Simulation summary

We ran r²SCAN+rVV10 on Sr-Nb co-doped Pbcn Hf₀.₅Zr₀.₅O₂ (6.25 cat.% Sr, 12.5 cat.% Nb) (stress-free, one quasi-random Hf13Zr13Nb4Sr2O64 cell) and found that its effective coordination number of Nb is 5.4, its mean bond length of Nb is 1.982 Å, its effective coordination number of Hf is 5.9, its mean bond length of Hf is 2.097 Å, its effective coordination number of Zr is 5.7 and its mean bond length of Zr is 2.093 Å.